Simulation summary

1. yttrium silver silicide (Y$_{3}$Ag$_{2}$Si$_{4}$) (C2/m, #12), (010)-oriented surface, film 8.4 angstroms in thickness: PBEsol density of states within about 0.2 eV of the Fermi level 0.431 states/eV per atom
2. intermetallic MnFe$_{6}$Ga (P$\bar{6}$m2, #187), neutral Fe vacancy defect (site 2 of 2), 24-atom supercell: r2SCAN+rVV10 density of states within about 0.4 eV of the Fermi level 0.667 states/eV per atom, spin polarisation near the Fermi level -50.36 %, net spin moment of the cell 57.32 μB, largest spin moment on one atom 3.912 μB
3. indium gallium aluminum antimonide (InGa$_{2}$Al$_{3}$Sb$_{6}$) (Cm, #8), Ga-site Ge (site 2 of 2), 1 out of 6: r2SCAN+rVV10 (remark: doubtful) substitution energy 1.12 eV
4. magnesium mercury zinc telluride (MgHg$_{2}$Zn$_{3}$Te$_{6}$) (P3m1, #156), neutral Te vacancy defect (site 5 of 6), 48-atom supercell: r2SCAN theoretical gap between filled and empty levels 0.082 eV